{"compound": "bare AlN(10-10)", "system": "ordered monolayer of the thiol C12H23F3S (R-SH → RS* + H*, R = 12,12,12-trifluorododecyl, H* on a surface anion), 2.59 molecules per nm², 2 per cell", "method": "rev-vdW-DF2", "remark": "this kind of calculation missed its lab check; such tilts were far too large", "average tail tilt angle from the surface normal [°]": 61.5}